4H-SiC, arsenic replacing carbon (site 2 of 2), 1/36 substitution | r2SCAN+D3(BJ)-ATM (remark: doubtful: the cell isn't fully relaxed) | substitution energy E_sub 4.61 eV
Zn3Hg4Se2Te5 in Cm, lithium replacing mercury (site 3 of 4), 1/12 substitution | optB88-vdW (remark: doubtful: it includes the strain energy of another functional's geometry) | substitution energy E_sub -1.49 eV
Nb3Ti13 in Amm2, hafnium replacing titanium (site 1 of 7), 1/26 substitution | hybrid DFT (HSE06) | substitution energy E_sub 0.22 eV
ZnPdSrGe2 in I-4m2, indium replacing palladium, 1/5 substitution | BEEF-vdW (remark: doubtful: it includes the strain energy of another functional's geometry) | substitution energy E_sub 1.17 eV
Al3GaSb4 in I-42m, tellurium replacing antimony, 1/20 substitution | DFT-PBEsol (remark: doubtful) | substitution energy E_sub 0.22 eV
Mg2BaGe2 in I4/mmm, lithium replacing magnesium, 1/10 substitution | hybrid DFT (HSE06) | substitution energy E_sub -0.05 eV
AlSc3N2 in P63/mmc, oxygen replacing nitrogen, 1/16 substitution | hybrid DFT (HSE06) | substitution energy E_sub -2.22 eV
Sn2Ge2Se3Te in Pm, iodine replacing selenium (site 4 of 6), 1/12 substitution | DFT (r2SCAN) (remark: doubtful: it includes the strain energy of another functional's geometry) | substitution energy E_sub 0.97 eV
Zn2Pt7Sr3 in C2/m, indium replacing zinc, 1/6 substitution | PET-OMat-S (machine-learned potential) | substitution energy E_sub 0.44 eV
pyrite-type PdN2, cobalt replacing palladium, 1/16 substitution | hybrid DFT (HSE06) (remark: doubtful: it includes the strain energy of another functional's geometry) | substitution energy E_sub 0.52 eV
Sn2Pb5Se7 in C2/m, iodine replacing selenium (site 4 of 4), 1/14 substitution | PET-MAD-S 1.6 (machine-learned potential) | substitution energy E_sub 0.31 eV
ZnPt2Ti3 in Pmma, vanadium replacing titanium (next to 4 Pt, 4 Ti and 4 Zn), 1/12 substitution | DFT-PBEsol | substitution energy E_sub 0.62 eV